Simulation summary

When 6H-Ru<sub>2</sub>Ba<sub>3</sub>LiO<sub>9</sub> is calculated with r²SCAN (remark: not the ground state; doubtful: it includes the strain energy of another functional's geometry), the formation energy per atom is -2.1 eV atom⁻¹.
When GeSi7 (R3m) (+1.6% biaxial strain in the (0001) plane) is calculated with GFN1-xTB (tight binding) (remark: doubtful: the gap is so narrow that the bands may be inverted), the hole effective mass (harmonic mean over directions) is 0.311 m₀.